crystal	space group	method	remark	ΔHf [eV per atom]
DyAu2In	Fm-3m	DFT (r2SCAN)	doubtful: it includes the strain energy of another functional's geometry	-0.65
Ba2SrAlO	#123	DFT (PBEsol)	-	-1.13
Ir4CuGa3	#139	DFT (r2SCAN)	-	-0.35
SrFeB	#129	DFT (PBEsol)	-	-0.20
KBaSb	P63/mmc	AM05	-	-0.90
Pt2Ni5Ga2	#12	hybrid DFT (HSE06)	doubtful: it includes the strain energy of another functional's geometry	-0.26
Ca4H3F5	#6	hybrid DFT (HSE06)	-	-2.73
SrNiAl2	R3m	PET-OMat-S (machine-learned potential)	-	-0.36